According to DD-RSH-CAM, the point defect Ag$_{i}$ in S3 Se1 Zn4 (space group P$\bar{4}$3m) (alloy with ordered site occupancies) has a minimum Ag–Zn interatomic distance in charge state +1 of 2.61 Å and a minimum Ag–Se interatomic distance in charge state -1 of 2.51 Å.